Calculated properties

BaSrRu2O6 (Amm2)
functional: DFT-LDA
electronic DOS in a window of about ±0.4 eV centered on the Fermi energy: 0.649 states/eV per atom
largest single-site spin moment (m_max): 0.001 μ_B

monoclinic WMo3S4Te4 (Pm, No. 6)
functional: optB88-vdW
remark: doubtful: the average over energy may be far from the value at the Fermi level itself, and can even change the other way
electronic DOS in a window of about ±0.4 eV centered on the Fermi energy: 0.359 states/eV per atom

orthorhombic ScTiN2 (Pmmn, No. 59)
functional: DFT-LDA
electronic DOS in a window of about ±0.4 eV centered on the Fermi energy: 0.301 states/eV per atom

cubic niobium carbide (NbC) (F-43m, No. 216)
functional: GGA-PBEsol
electronic DOS in a window of about ±0.4 eV centered on the Fermi energy: 0.495 states/eV per atom

trigonal MoSiC2 (P3m1, No. 156), N_C defect (site 4 of 6), 1 of 24 replaced
functional: r²SCAN
electronic DOS in a window of about ±0.4 eV centered on the Fermi energy: 0.460 states/eV per atom

tetragonal PtPdSi (I-4m2, No. 119), Co_Pt defect, 1 of 8 replaced
functional: GGA-PBEsol
electronic DOS in a window of about ±0.4 eV centered on the Fermi energy: 0.375 states/eV per atom

hexagonal TaMo3S8 (P-6m2, No. 187)
functional: revTPSS
electronic DOS in a window of about ±0.4 eV centered on the Fermi energy: 0.170 states/eV per atom

rhombohedral HfZrCN (R3m, No. 160), Na_Hf defect, 1 of 7 replaced
functional: r²SCAN+SOC
electronic DOS in a window of about ±0.4 eV centered on the Fermi energy: 0.182 states/eV per atom